1. amorphous Si3N4 with 4.3 NH2 and 4.3 NH per nm², carrying the product of RuCpEt(CO)2 → RuC9H10O2* (with new covalent bonds), reaction Ru(C5H5)Et(CO)2* + H2 → RuH(C5H5)(CO)2* + C2H6, 1.16 nm² supercell: r²SCAN+rVV10 (remark: not checked against measurements; a higher saddle may lie on the way; an approximate top, which may be no true saddle; its edge-sharing tetrahedra may be unusually reactive; one patch of a glass that a learned potential made; the adsorbed and transition states count from slightly different forms of the surface; the reference surface relaxed to a lower form; the slab has a lower form) activation barrier (from the adsorbed state) 1.87 eV
2. amorphous Al2O3 with 7.2 OH/nm², reaction MoCl5 → MoCl4* + Cl* at a full inhibitor layer of FC6H4NH2 (bound by FC6H4NH2 + OH* → C6H5NF* + H2O; 3.6 per nm²), 1.11 nm² supercell: HSE06-D3(BJ)//r²SCAN+rVV10 (remark: not checked against measurements; an unconfirmed saddle; one patch of a glass that a learned potential made; the adsorbed precursor is ionized, so this holds only at about one per cell; the slab has a lower form) activation barrier (from the adsorbed state) 1.27 eV
3. a-SiO2 at 4.1 OH nm⁻² with surface-bound O-MoH(C5H5)2* from the Cp2MoH2 + O-H* step with H2 elimination, reaction MoH(C5H5)2* + H2 → MoH2(C5H5)2* + H* (with that H on an atom that held the fragment, and then MoC10H12 leaves to the gas), 1.45 nm² supercell: optB88-vdW//r²SCAN+rVV10 (remark: not checked against measurements; an approximate top, which may be no true saddle; one patch of a glass that a learned potential made; the precursor's own reaction is doubtful; the slab has a lower form) activation barrier (from the adsorbed state) 1.22 eV, transition-state energy (relative to the separated reactants) 1.06 eV
4. Cu2O(100) with 5.6 bridging OH/nm² (model of native copper oxide), reaction butanal → butanal* (bound by its C and its O, with one of the surface's OH pulled off it and onto the C), 1.43 nm² supercell: optB88-vdW//r²SCAN+rVV10 (remark: r2SCAN+rVV10 missed its lab check on barriers) activation barrier (from the adsorbed state) 0.88 eV, transition-state energy (relative to the separated reactants) 0.12 eV
5. amorphous HfO2 with 6.7 OH/nm², reaction O-H* + MoCp2H2 → O-MoH2(C5H5)* + CpH (MoCp2H2 = bis(cyclopentadienyl)dihydridomolybdenum), 1.19 nm² supercell: optB88-vdW//r²SCAN+rVV10 (remark: r2SCAN+rVV10 missed its lab check on barriers; one patch of a glass that a learned potential made) activation barrier (from the adsorbed state) 1.90 eV, transition-state energy (relative to the separated reactants) 0.48 eV
6. H-passivated Si(110) with a single H bonded to every outermost Si atom, reaction MoOCl4 → MoOCl3* + Cl* (opening one of the surface's Si-Si bonds), 1.25 nm² supercell: rev-vdW-DF2//r²SCAN+rVV10 (remark: r2SCAN+rVV10 missed its lab check on barriers; a higher saddle may lie on the way; a spin crossing wasn't calculated; an approximate top, which may be no true saddle; an electron probably moves on adsorption; its electronic state is in doubt) activation barrier (from the adsorbed state) 1.67 eV
7. bare (110) face of tungsten, reaction C4H11Si* → C4H9* + H2Si* at a full inhibitor layer of butylsilane (bound by SiH3(nBu) → SiC4H11* + ½ H2; 4.7 per nm²), 1.48 nm² supercell: rev-vdW-DF2//r²SCAN+rVV10 (remark: r2SCAN+rVV10 missed its lab check on layers' densities and losses; a higher saddle may lie on the way) activation barrier 2.04 eV
8. O-terminated TiN(111) with 1 ML O on the sites of the next N layer and H on 1/3 of the O atoms, reaction O-H* + Ru(PhEt)(Et-chd) → O-Ru(PhEt)(Et-chd·H)* (Ru(PhEt)(Et-chd) = (1-ethyl-1,4-cyclohexadiene)(ethylbenzene)ruthenium), 0.93 nm² supercell: rev-vdW-DF2//r²SCAN+rVV10 (remark: r2SCAN+rVV10 missed its lab check on barriers; a higher saddle may lie on the way; crowded by its periodic images) activation barrier (from the adsorbed state) 1.75 eV
9. (2×1) oxygen-covered Mo(110) surface (½ ML in threefold sites), reaction C4H9S* → C4H9* + S* at a full inhibitor layer of butanethiol (bound by BuSH → C4H9S* + ½ H2; 5.0 per nm²), 1.82 nm² supercell: optB88-vdW//r²SCAN+rVV10 (remark: r2SCAN+rVV10 missed its lab check on layers' densities and losses) activation barrier 1.00 eV
10. hydroxylated monoclinic ZrO2(-111), with 4.5 bridging OH per nm², reaction O-H* + MoO2(acac)2 → O-MoO(OH)(acac)2* (MoO2(acac)2 = bis(acetylacetonato)dioxomolybdenum), 1.33 nm² cell: ωB97M-V//r²SCAN+rVV10 (remark: r2SCAN+rVV10 missed its lab check on barriers; crowded by its periodic images; includes a rearrangement of the surface) activation barrier (from the adsorbed state) 1.70 eV
11. amorphous Ta2O5 with 4.7 OH per nm², carrying the product of Ru(chd)(CO)3 → Ru(chd)(CO)2* + CO, reaction Ru(chd)(CO)2* + H2 → RuH(CO)2(chd·H)* (and then RuC8H10O2 leaves to the gas), 1.27 nm² cell: rev-vdW-DF2//r²SCAN+rVV10 (remark: not checked against measurements; a higher saddle may lie on the way; a lower path may exist; one patch of a glass that a learned potential made; the precursor's own reaction is doubtful; the saddle may be that of another motion; the slab has a lower form) activation barrier (from the adsorbed state) 0.81 eV, transition-state energy (relative to the separated reactants) 0.73 eV
12. model native oxide of Mo (amorphous MoO3, 4.1 OH per nm²) bearing O-MoO2Br* from O-H* + MoO2Br2 → O-MoO2Br* + HBr, reaction MoO2Br* + H2 → MoHO2* + HBr, 1.46 nm² supercell: HSE06-D3(BJ)//r²SCAN+rVV10 (remark: not checked against measurements; one patch of a glass that a learned potential made; the precursor's own reaction is doubtful) activation barrier (from the adsorbed state) 1.28 eV, transition-state energy (relative to the separated reactants) 1.19 eV, reaction energy (from the separated reactants to the adsorbed products) 0.91 eV, reaction energy (from the separated reactants to the separated products) 1.27 eV, reaction energy (from the separated reactants to the separated products, with the surface annealed) 1.13 eV, desorption energy of the gaseous product 0.36 eV
13. bare (0001) face of ruthenium, reaction C5H7N2* + H2O → IMe + OH* at a full inhibitor layer of 1,3-dimethylimidazol-2-ylidene (bound by IMe → C5H7N2* + ½ H2; 3.8 per nm²), 1.57 nm² supercell: optB88-vdW//r²SCAN+rVV10 (remark: r2SCAN+rVV10 missed its lab check on layers' densities and losses) activation barrier (from the adsorbed state) 1.47 eV, transition-state energy (relative to the separated reactants) 0.97 eV, reaction energy (from the separated reactants to the adsorbed products) 0.34 eV, reaction energy (from the separated reactants to the separated products) 1.95 eV, reaction energy (from the separated reactants to the separated products, with the surface annealed) 1.28 eV, desorption energy of the gaseous product 1.61 eV
14. disordered RuO2 layer on Ru(0001), with 3.8 OH per nm² (a model of ruthenium's native oxide), reaction O-H* + Ti(NMe2)4 → O-Ti(NMe2)3* + HNMe2 (Ti(NMe2)4 = tetrakis(dimethylamido)titanium), 1.57 nm² supercell: RPBE//r²SCAN+rVV10 (remark: r2SCAN+rVV10 missed its lab check on barriers; a structure isn't fully relaxed; includes a change of the surface's moments; includes a rearrangement of the surface; its electronic state is in doubt; one patch of a glass that a learned potential made) activation barrier (from the adsorbed state) 0.68 eV
15. wurtzite CoO(0001) with 5.7 bridging OH per nm² (a model of native cobalt oxide), reaction O-H* + Mo(C6H6)2 → O-Mo(C6H6)(C6H6·H)*, 1.40 nm² supercell: r²SCAN+rVV10 (remark: this method missed its lab check on barriers; a lower path may exist) activation barrier (from the adsorbed state) 1.64 eV
16. bare (111) face of copper, reaction Mn(iPr-amd)2 → C16H33MnN4* + H* (by C-H scission; Mn(iPr-amd)2 = bis(N,N'-diisopropylacetamidinato)manganese), 1.48 nm² supercell: r²SCAN+rVV10 (remark: this method missed its lab check on barriers; crowded by its periodic images; the adsorbed molecule has a nearly broken bond) activation barrier (from the adsorbed state) 1.03 eV
17. clean distorted cubic-phase TaN(100), reaction MoO2Br2 → MoOBr2* + O*, 1.54 nm² supercell: rev-vdW-DF2//r²SCAN+rVV10 (remark: r2SCAN+rVV10 missed its lab check on barriers; a higher saddle may lie on the way; its electronic state is in doubt; other bonds change too; the ideal slab's distortion is peculiar to this cell; the saddle may be that of another motion) activation barrier (from the adsorbed state) 1.16 eV, transition-state energy (relative to the separated reactants) -4.65 eV